Calculations on MgGa$_{2}$SiO$_{6}$ (space group P$\bar{6}$m2) (P = 4.5 GPa) with DFT (PBE) yield an a-axis lattice constant of 3.170 angstrom, a lattice parameter c of 11.60 angstrom, a ρ of 4.736 g/cm^3, a mean nearest-neighbor separation of 1.825 angstrom, a smallest first-neighbour distance of gallium of 1.933 angstrom and a maximum first-shell bond length around gallium of 1.933 angstrom.